PET-MAD (a learned potential) predicts that O* on strained Cu(111) (ε = +9%) has an O adsorption energy at 1/4 ML coverage of -3.11 eV, an E_ads(O) from 1/4 to 1/2 ML of -2.15 eV, an energy of adsorption of additional oxygen from 1/2 up to 1 monolayer coverage of -0.523 eV and an O–surface stretching frequency at 1/4 ML of 344 cm-1.
PET-MAD (a learned potential) gives O* on strained Nb(110) (ε = +5%) an O adsorption energy at 1/4 ML coverage of -6.04 eV, an E_ads(O) from 1/4 to 1/2 ML of -5.86 eV, an energy of adsorption of additional oxygen from 1/2 up to 1 monolayer coverage of -5.30 eV and an O–surface stretching frequency at 1/4 ML of 463 cm-1.
PET-MAD (a learned potential) gives interfacial C hopping in -6.0%-strained Si(111)/SiO2 (model A, path Si⁰-Si¹⁺-O, entry 77: r(Si-Si) = 2.44 Å, θ(Si-O-Si) = 151°) a reaction energy ΔE for the diffusion step of 2.44 eV and an activation barrier Ea for the diffusion jump of 2.61 eV.
PET-MAD (a learned potential) predicts that a Σ7(123) molybdenum grain boundary containing an interstitial carbon impurity at site 1 has a mean segregation energy ΔE_seg per point defect of -1.54 eV, an interfacial energy of the grain boundary of 0.41 J m⁻² and an excess free volume of 0.245 angstrom.
r2SCAN (VASP, relaxed) predicts that the Sb-doped a-Ni0.50Si0.50/Si contact (sample 4, dopant on Si site 3 in plane 4, with 4 Si neighbors) has a segregation energy E_seg from the bulk of -0.633 eV, a ΔΦBn of -0.974 eV and a ΔV (doped − undoped) of 8.51 Å^3.
PET-MAD (a learned potential) predicts that the Σ3(111) GB of Mo with C_i at site 1 and S_Mo at the tight site has a mean segregation energy ΔE_seg per point defect of -1.40 eV and an excess free volume of 1.05 angstrom.
r2SCAN predicts that Ga for Si in plane 2 (site 1, with 4 Si as neighbours) at a contact of amorphous Ti0.50Si0.50 on Si, sample 23 has a ΔV (doped − undoped) of -0.157 Å^3, an energy change remaining after removal of the dopant of 0.00012 eV and an absolute residual volume change after dopant removal of 0.032 Å^3.
PET-MAD (a learned potential) gives O hopping along O-Si⁴⁺-CH2(for O) at a thick Si(001)/SiO2 interface, model D (around 16: Si-O-Si 131° and 139°) a reaction energy ΔE for the diffusion step of -3.87 eV and an activation barrier Ea for the diffusion jump of 0.169 eV.